Simulation summary

Calculations on the reaction C2H4(g) → C2H4* (addition to dangling bonds; one C atom bonds to each site) at the two atoms of one dimer (bare Si and bare Si) on otherwise H-covered 3C-SiC(001)-2×1 (lateral cell area of 1.52 nm²) with RPBE//r²SCAN+rVV10 (remark: not checked against measurements; its electronic state is in doubt; one of the step's bonds has already formed) yield an adsorption energy before reaction (negative if bound) of -0.20 eV.